Computed values

Task: estimate the HSE06 with independent particles, at 589 nm result for Mg₃Sb₂As₂O₆F₆ (space group #42) (wavelength: 589).
Answer: refractive index n at 589 nm from the HSE06 band structure (below the direct band gap) 1.79 and refractive-index anisotropy Δn at 589 nm from the HSE06 electronic structure (when below the direct energy gap) 0.010

Q: What does HSE06 with independent particles, at 589 nm give for ordered Cs₁.₅K₁.₅Ba₂TaO₆ (space group #12) (wavelength: 589)?
A: The refractive index n at 589 nm from the HSE06 band structure (below the direct band gap) is 1.90 and the refractive-index anisotropy Δn at 589 nm from the HSE06 electronic structure (when below the direct energy gap) is 0.038.